Simulation summary

Task: estimate the AM05 result for Al2ScInN4 (space group P2/m) (remark: doubtful).
Answer: hole mass (harmonic mean over directions) 0.551 m_e

Q: What does DFT (PBEsol) give for SiWO5 (space group Pm) (remark: doubtful)?
A: The hole mass (harmonic mean over directions) is 3.613 m_e.

Task: estimate the PBE+D3(BJ) result for BiTaC2 (space group P63mc).
Answer: hole mass (harmonic mean over directions) 0.392 m_e

Q: What does PBE+D3 give for MgZnO2 (space group P3m1) (+0.75% uniaxial deformation along [0001])?
A: The hole mass (harmonic mean over directions) is 1.041 m_e.

Task: estimate the PBE+D3(BJ) result for Mo4SeS7 (space group Cm) (+0.75% equibiaxial strain in (001)).
Answer: hole mass (harmonic mean over directions) 0.765 m_e, energy relative to the unstrained cell 0.698 meV/atom and mean in-plane stress, positive in tension 1.046 GPa

Q: What does r2SCAN meta-GGA give for Mo2SSe3 (space group P3m1) (+3.6% uniaxial deformation along [0001])?
A: The hole mass (harmonic mean over directions) is 1.405 m_e.

Task: estimate the PBE+D3(BJ) result for TlCu7O4 (space group C2/m).
Answer: hole mass (harmonic mean over directions) 0.358 m_e

Q: What does GFN1-xTB (tight binding) give for 4H-SiC (-1.2% equibiaxial strain in (0001))?
A: The hole mass (harmonic mean over directions) is 1.030 m_e, the energy relative to the unstrained cell is 5.104 meV/atom and the mean in-plane stress, positive in tension is -6.137 GPa.
Experiment gives unstrained SiC (4H, P63mc) a hole mass of 1 m_e (300 K).

Task: estimate the PBEsol+D3 result for orthorhombic ZnSiN2 (+1% equibiaxial strain in (001)).
Answer: hole mass (harmonic mean over directions) 1.116 m_e, energy relative to the unstrained cell 2.927 meV/atom and mean in-plane stress, positive in tension 4.448 GPa

Task: estimate the PBEsol+D3 result for CsPb2I5 (space group I4/mcm).
Answer: hole mass (harmonic mean over directions) 0.862 m_e

Task: estimate the r2SCAN meta-GGA result for MgNi2O3 (space group P-3m1).
Answer: hole mass (harmonic mean over directions) 1.307 m_e and largest spin moment on one atom 1.666 μB

Task: estimate the DFT (PBEsol) result for LaYSc2O6 (space group P-3m1) (remark: doubtful).
Answer: hole mass (harmonic mean over directions) 1.605 m_e